Calculated properties

harmonic transition-state theory on rev-vdW-DF2 predicts that the surface reaction SiH2I2* → SiHI2* + H* on silicon-terminated tetragonal MoSi2(112) precovered with 9.7 CO/nm² (surface cell area 1.24 nm²) (remark: this method missed its lab check on clean surfaces' barriers; the surface itself rearranges; the layer rearranges into a lower form than its reference; an adsorbed state may be short-lived; the layer has a lower arrangement that the search missed; counts from the reactant's rearranged layer; the top may be too high, as its layer is in a higher form than the reactant's; may include a further rebuilding of the surface) has a log10 k_f(200 °C) in s⁻¹ of -26.2, a log10 k_f(300 °C) in s⁻¹ of -19.3 and a log10 k_f(400 °C) in s⁻¹ of -14.4.